First-principles data

1. monoclinic CoLa4O7 (C2/m, monoclinic): PBE+U ΔEf -3.41 eV/atom